First-principles data

We ran HSE06 on α-sodium monouranate(100) (11.4 Å film) and found that its E_vac − E_VBM is 6.71 eV.
When tetragonal Ag2 B1 In1 S4(100) (I4̄) (5.5 Å film) is calculated with HSE06, the E_vac − E_VBM is 5.94 eV.